With HSE03, we obtain for a film with its surfaces parallel to the (111) planes of CoPt₃ (about 11 Å thick, with Ti for the outermost Co) a total magnetic moment per atom of 0.52 Bohr magnetons per atom.

Calculations on Na_Ni in γ-dinickel orthosilicate (1 in 16) with r2SCAN+rVV10 yield a total spin magnetic moment of the cell of 29.07 μB and a largest on-site spin moment of 1.660 μB.

With r2SCAN+D3(BJ), we obtain for a two-dimensional crystal of monoclinic HfZrS₂Se₂ (space group No. 12) (2 layers) an electron affinity χ of 5.16 eV.

With EAM (force field), we obtain for the (101) surface of tetragonal Fe₂Pt₃Ni (space group No. 123) (10.4 Å film) a surface energy γ of 2.71 J/m2.

With PET-OMat-S (machine-learned potential), we obtain for the (100) surface of monoclinic Ni₃Cu₄ (space group No. 12) (10.8 Å film) a surface energy γ of 2.08 J/m2.

Calculations on the (11-20) surface of TaMoN2 (space group P-3m1) (8.6 Å film) with r2SCAN meta-GGA yield a density of states N(E) averaged over approximately E_F ± 0.2 eV of 0.456 states/eV per atom.

With MS2, we obtain for trigonal Ta₈CrMo₁₁C₈N₁₂ (space group No. 156) a density of states N(E) averaged over approximately E_F ± 0.4 eV of 0.245 states/eV per atom.

Calculations on Ru_Fe in tetragonal Y₂NbFeSi₂ (space group No. 115) (1 in 4) with DFT-LDA yield a density of states N(E) averaged over approximately E_F ± 0.4 eV of 0.950 states/eV per atom, a degree of spin polarisation around E_F of -5.42 %, a total spin magnetic moment of the cell of 4.737 μB and a largest on-site spin moment of 1.922 μB.

Calculations on V5Cr6MoGe4 (space group C2) with DFT (PBEsol) yield a ΔE_f of -0.31 eV atom⁻¹.

With HSE06 hybrid DFT, we obtain for the (100) surface of BaIrNiAs2 (space group I-4m2) (8.0 Å film) a density of states N(E) averaged over approximately E_F ± 0.2 eV of 0.410 states/eV per atom.

Calculations on I_Te (site 3 of 6) in monoclinic BiInSb₂Te₆ (space group No. 8) (1 in 18) with rVV10 yield an energy of substitution of -0.45 eV.

With DFT (PBEsol), we obtain for tetragonal Sr₄PbS₅ (space group No. 139) a Debye characteristic temperature from elastic data of 300.4 K.

With r2SCAN+SOC, we obtain for YS2 (space group C2/m) an effective mass of electrons of 0.44 m0.

With DFT-LDA, we obtain for the (010) surface of Ti2V3Si4 (space group P21/c) (12.8 Å film) a density of states N(E) averaged over approximately E_F ± 0.2 eV of 0.680 states/eV per atom.

With PET-OMat-S (machine-learned potential), we obtain for Al_C in rhombohedral CdCN₂ (cadmium carbodiimide) (space group No. 166) (1 in 16) an energy of substitution of 2.23 eV.

Calculations on Va_Ti (q = 0) (site 3 of 5) in trigonal Ti₅NbC₂N₄ (space group No. 156) (48-atom cell, from the pure elements) with PET-OMAD-S (machine-learned potential) yield a ΔE_f of 3.17 eV.

With DFT (PBEsol), we obtain for Mgᵢ (q = 0) in tetragonal SrMgPd₅P₂ (space group No. 123) (36-atom cell, from the pure elements) a ΔE_f of 2.80 eV.

Calculations on the (112̄0) surface of rhombohedral SrNiAl₂ (space group No. 160) (8.4 Å film) with r2SCAN+rVV10 (remark: doubtful) yield a density of states N(E) averaged over approximately E_F ± 0.2 eV of 0.539 states/eV per atom.

Calculations on Sb_S (next to 1 Hf and 2 Zr) in trigonal HfZr₃S₄Se₄ (space group No. 143) (1 in 12) with PBEsol+SOC (remark: doubtful) yield a total spin magnetic moment of the cell of 0.445 μB, a largest on-site spin moment of 0.064 μB and a largest single-atom μ_orb (magnitude) of 0.011 μB.

With r2SCAN meta-GGA, we obtain for monoclinic Al₂V₂O₇ (space group No. 15) a largest on-site spin moment of 1.033 μB.

Calculations on a film with its surfaces parallel to the (101̄1) planes of Fe₃Ga₂ (about 8 Å thick, with Cu for the outermost Fe) with HSE06 hybrid DFT yield a calculated electronic band gap of 0.00 eV.

With r2SCAN meta-GGA, we obtain for PdPt2Si2 (space group P4/mbm) a theoretical density of 12.79 g/cc, an avg. NN distance r_NN of 2.530 Å, a lattice constant a of 6.859 Å, a c-axis length of 3.052 Å and a mean bond length at the Pt site for 13-fold coordination of 2.786 Å.

With optB88-vdW, we obtain for Sr substituting for Y in M'-YTaO4 (space group P2/c) (1 in 4) (remark: doubtful: it includes the strain energy of another functional's geometry) an energy of substitution of 4.43 eV.

With rVV10, we obtain for a sheet of Sb6STe8 (space group Cm) (2 layers) (remark: doubtful) an IP of 5.26 eV.

Calculations on orthorhombic Mg₃ZnO₄ (space group No. 44) with HISS yield a calculated electronic band gap of 5.16 eV.

Calculations on orthorhombic Li₃AgBi₄Zr₂O₈Se₄ (space group No. 21) with r2SCAN meta-GGA yield a theoretical density of 7.575 g/cc, an avg. NN distance r_NN of 2.373 Å, a lattice constant a of 5.392 Å, a b of 23.99 Å, a c-axis length of 5.392 Å and a mean bond length at the Li site for 8-fold coordination of 2.621 Å.

Calculations on the (110) surface of tetragonal Ti₃RuZn₂ (space group No. 123) (10.9 Å film) with HISS yield a calculated electronic band gap of 0.00 eV.

With SevenNet-l3i5 (machine-learned potential), we obtain for the (010) surface of monoclinic ScBi₃O₆ (space group No. 14) (12.3 Å film) a surface energy γ of 0.40 J/m2.

With PBEsol+D3(BJ), we obtain for trigonal In₃GaAs₄ (space group No. 156) (remark: doubtful: it includes the strain energy of another functional's geometry) a ΔE_f of -0.12 eV atom⁻¹.

With DFT (PBEsol), we obtain for In_Ga (q = 0) (site 1 of 3) in monoclinic InGa₅P₆ (space group No. 3) (24-atom cell, from the pure elements) a ΔE_f of 0.60 eV.

Calculations on Va_Rh (q = 0) in hexagonal Ca₂RhIn₃ (space group No. 194) (36-atom cell, from the pure elements) with r2SCAN meta-GGA yield a ΔE_f of 2.00 eV.

With r2SCAN+rVV10, we obtain for CoAsTe (space group P213) an average volume per atom of 17.7 Å³ per atom.